First-principles data

Task: estimate the LDA (VWN) result for AgTaO3 [Pm-3m] (on the lattice of KTaO3).
Answer: conduction-band effective mass 0.32 m0

Task: estimate the rev-vdW-DF2 result for NaCoCl₃ [#36] (remark: doubtful).
Answer: conduction-band effective mass 3.52 m0

Q: What does r²SCAN give for In₂Al₄As₅P [#156] (remark: doubtful)?
A: The conduction-band effective mass is 0.18 m0.

Q: What does rSCAN give for β-Be₃N₂ (-1.5% biaxial strain parallel to (0001))?
A: The conduction-band effective mass is 0.35 m0.

Task: estimate the HSE result for NaAlSiTe₄ [#82].
Answer: conduction-band effective mass 2.25 m0

Q: What does rVV10 give for C₃H₅N₉ [#2] (under 1.5 GPa pressure)?
A: The conduction-band effective mass is 2.01 m0.

Q: What does GLLB-SC give for Ba₂SnTe₃ [#15]?
A: The conduction-band effective mass is 0.30 m0.

Task: estimate the rSCAN result for SnZrO3 [P4mm] (-0.5% uniaxial strain along [110]).
Answer: conduction-band effective mass 0.34 m0